Simulation summary

I41/a CaMoO4(001) on Fd-3m Gd2Ti2O7(100) / r2SCAN+rVV10 / ideal work of separation (W<sub>sep</sub>) 1.26 J/m² / shortest nearest-neighbour distance across the interface 2.19 Å / interfacial dipole 0.0462 eV
PbI<sub>2</sub> monolayer/Pt(100) / r2SCAN+rVV10 (remark: the sheet didn't stay whole) / rigid work of separation 1.65 J/m² / interlayer distance 2.36 Å / WF of the contact 5.80 eV / shift of the vacuum level caused by the 2D overlayer -0.768 eV
P63mc CdBr2(0001) [4H polytype] on P-31m CaSb2O6(10-11) / r2SCAN+rVV10 with HSE06 band edges / E<sub>v</sub>(film) - E<sub>v</sub>(substrate) 0.741 eV / E<sub>c</sub>(film) - E<sub>c</sub>(substrate) -0.175 eV
tetragonal MnGa(001)/cubic RbCaF<sub>3</sub>(100) / r2SCAN+rVV10 (remark: this method failed a lab check: work of separation) / ideal work of separation (W<sub>sep</sub>) 0.495 J/m²
Pt3Os on amorphous HfSiO4 / r2SCAN with HSE06 band edges (remark: a learned potential made the glass; doubtful) / p-SBH 3.62 eV
I4/mcm Hf2Ge(211) on P21/c Co2Al9(101) / r2SCAN+rVV10 / ideal work of separation (W<sub>sep</sub>) 3.12 J/m² / shortest nearest-neighbour distance across the interface 2.31 Å / CPD 0.0610 eV
I4/mcm Fe2B(101) on P63/mmc YSF(10-10) / r2SCAN+rVV10 (remark: this method failed a lab check: work of separation) / ideal work of separation (W<sub>sep</sub>) 0.899 J/m²
Fm-3m Al(100) on Pnma PbBi2S4(001) / r2SCAN+rVV10 with HSE06 band edges (remark: this method failed a lab check: a barrier's change between two metals on one substrate) / n-SBH -0.297 eV / p-SBH 1.58 eV
tetragonal AlInAs<sub>2</sub>(112) [zincblende (110)]/SiO<sub>2</sub>(100) (P4<sub>1</sub>2<sub>1</sub>2) heterojunction / r2SCAN+rVV10 with HSE06 band edges / E<sub>v</sub>(film) - E<sub>v</sub>(substrate) 3.16 eV / E<sub>c</sub>(film) - E<sub>c</sub>(substrate) -2.99 eV
tetragonal SrWO<sub>4</sub>(001)/TiO<sub>2</sub>(112) (I4<sub>1</sub>/amd) heterojunction / r2SCAN+rVV10 with HSE06 band edges / E<sub>v</sub>(film) - E<sub>v</sub>(substrate) -0.826 eV / E<sub>c</sub>(film) - E<sub>c</sub>(substrate) 1.53 eV
Pnma Ni2Ge(001) on P3121 GaPO4(10-10) / r2SCAN+rVV10 with HSE06 band edges (remark: this method failed a lab check: a barrier's change between two metals on one substrate) / n-SBH 1.11 eV / p-SBH 5.60 eV
rhombohedral RbLaS2(10-14) covered by cubic Au(111), fit 2 / r2SCAN+rVV10 (remark: this method failed a lab check: work of separation) / ideal work of separation (W<sub>sep</sub>) 0.808 J/m²